First-principles data

- Sc2SSe2, two-dimensional crystal: PBE E_vac − E_CBM 5.05 eV
- TiHfPb2O6 (space group P4mm): PBEsol+U harmonic average of the effective mass of holes over crystal directions 0.524 m_e, G_VRH 46.67 GPa, modulus of elasticity (Hill average) 124.5 GPa, elastic tensor component C11 261.4 GPa, elastic tensor component C12 88.05 GPa
- W2TiMoO8 (space group Cm): r2SCAN density of states within about 0.4 eV of the Fermi energy 0.281 states/eV per atom
- Ni3Co5Fe2 (space group P3m1): PBEsol cell volume per atom 10.5 Å^3/atom
- Ni2H (space group R-3m), ferromagnetic configuration: PBE highest spin moment of any atom 0.215 μ_B
- Pb2Ge5Si5 (space group P3m1): PBE density of states within about 0.4 eV of the Fermi energy 0.106 states/eV per atom
- GaAgCaSb2 (space group P3m1), biaxial ε∥ = +2%, (0001) plane: PBEsol ε⊥ (normal to the (0001) plane) -1.875 %
- AgK5Te3 (space group P-62m): SevenNet-l3i5 (machine-learned potential) elastic tensor component C44 1.92 GPa, isotropic Poisson ratio (VRH) 0.291, speed of sound (longitudinal, polycrystalline) 2.069 km/s, S-wave velocity of the polycrystalline material 1.124 km/s, Debye temperature derived from elastic moduli 104.2 K
- Al2ScLaO6 (space group I-42m): PBEsol harmonic average of the effective mass of holes over crystal directions 1.026 m_e
- Cu4CaLi (space group Cmmm), biaxial ε∥ = +0.5%, (100) plane: AM05 cell volume per atom 15.3 Å^3/atom
- Zn6MnV (space group P4/mmm), biaxial ε∥ = -2.4%, (001) plane: AM05 (remark: doubtful) total magnetic moment per atom 0.18 Bohr magnetons per atom
- NbZr2HfS8 (space group Pmm2): PBE wavenumber of the lowest-lying optical phonon at the Brillouin zone centre (negative if imaginary) -103.0 cm-1
- Hf2Ti3C2N3 (space group Cm), biaxial ε∥ = -4.5%, (010) plane: PBEsol longest center-to-vertex distance in the N coordination polyhedron 2.213 angstrom, ε⊥ (normal to the (010) plane) 2.816 %
- W2TaO8 (space group Amm2), uniaxial [010] strain of -0.8%: PBEsol cell length a 3.804 angstrom, length of lattice vector b 6.495 angstrom, lattice parameter c 10.30 angstrom, mass density 8.834 g/cc, average nearest-neighbor distance 1.912 angstrom, shortest O–neighbor distance in the first coordination shell 1.893 angstrom
- Zn8S7Se (space group P3m1), +1.5% biaxial strain in (0001), no Poisson relaxation: PBE strain energy 3.895 meV per atom, average of the two in-plane principal stresses (tension taken as positive) 2.329 GPa
- Sn11Si (space group Cm): PET-OMat-S (machine-learned potential) (remark: without LO-TO splitting) highest Γ-point phonon frequency 290 cm-1